Q: What does PBEsol+DMFT give for tetragonal CoSc3Zn2 (P4/mmm)?
A: The largest long-lived d-shell local moment in the paramagnetic state is 0.340 μ_B, the highest instantaneous on-site magnetic moment of the d electrons is 1.470 μ_B and the effective mass enhancement is 1.251.

Task: estimate the PBEsol+DMFT result for monoclinic GeHf3Ni2Si3 (Cm).
Answer: largest long-lived d-shell local moment in the paramagnetic state 0.034 μ_B, highest instantaneous on-site magnetic moment of the d electrons 0.977 μ_B and effective mass enhancement 1.047

Q: What does PBEsol+DMFT give for trigonal Cr2MoSe4Te2 (P3m1) (at 4.5 GPa) (remark: not the ground state)?
A: The largest long-lived d-shell local moment in the paramagnetic state is 0.396 μ_B, the highest instantaneous on-site magnetic moment of the d electrons is 2.098 μ_B and the effective mass enhancement is 1.456.

Q: What does PBEsol+DMFT give for WC-type niobium(III) nitride?
A: The largest long-lived d-shell local moment in the paramagnetic state is 0.000 μ_B and the highest instantaneous on-site magnetic moment of the d electrons is 1.567 μ_B.